Calculated properties

Formula; Space group; Theory; Result
Cs2U3O8(TeO3)2; P-1; r2SCAN with spin–orbit coupling; "spin-orbit-induced spin splitting in the valence band 0.00 meV; linear-in-k valence-band spin-splitting parameter 0.00 eV Å; spin splitting of the conduction band 0.00 meV; linear spin-splitting coefficient of the conduction band 0.00 eV Å"
Y4CuTe; Pnma; r²SCAN; computed bandgap energy 0.00 eV
LaCu6P2; P4/mmm; r²SCAN; enthalpy of formation -0.44 eV/atom
Hf2Ti3N4; P-3m1; r²SCAN; "ε″ (interband, 3 eV) 8.6; ε″ (interband, 5 eV) 5.1"
Mg14InBi; P-6m2; r²SCAN; bulk modulus K 42 GPa
Mg6Rh2Pt; P-3m1; r²SCAN; "C11 164 GPa; C12 66.5 GPa; C13 39.6 GPa; C33 156 GPa; C44 40.4 GPa; C14 -16.5 GPa"
AgAl5S8; F-43m; r²SCAN; average volume per atom 18.5 Å³ per atom
Mg4Ag; R-3m; r²SCAN; "ε″ (interband, 0.5 eV) 99; ε″ (interband, 0.75 eV) 86; ε″ (interband, 1 eV) 58; ε″ (interband, 1.25 eV) 28; ε″ (interband, 1.5 eV) 14; ε″ (interband, 2 eV) 7.0"
Am2Ge; P-62m; r²SCAN; enthalpy of formation -0.62 eV/atom
Sc4ZnGaO; Cmcm; r²SCAN; "reflectivity at 450 nm 48 %; reflectivity at 550 nm 49 %; reflectivity at 633 nm 53 %; reflectivity at 650 nm 52 %"
LaRh2Cu4; I4/mmm; r2SCAN with spin–orbit coupling; "magnetic anisotropy constant K -4.90 MJ/m³; MAE -1.6 meV per magnetic atom; spin magnetisation 0.14 T"
Ag3CuCl4; I-42m; r2SCAN+rVV10; "Cu–Cl nearest-neighbor distance 2.34 Å; Ag–Cl nearest-neighbor distance 2.60 Å"
Ti2FeRu; Fm-3m; r²SCAN; "real part of the dielectric constant at a wavelength of 633 nm 23; imaginary dielectric function ε2(633 nm) 41"
LaSc2Co; C2/m; r²SCAN; "Sc–Co nearest-neighbor distance 2.61 Å; La–Co nearest-neighbor distance 2.86 Å"
C12H14Cl4N2Pt; P-1; r2SCAN+rVV10; "Vzz at the N nucleus 1.88 ×10²¹ V/m²; asymmetry parameter of the electric field gradient at N 0.50; N quadrupolar coupling constant CQ (absolute value) 0.930 MHz; highest nuclear quadrupole resonance frequency of nitrogen 0.814 MHz"
VPdAsO; P4/nmm; r²SCAN; N(EF) 0.67 per eV per atom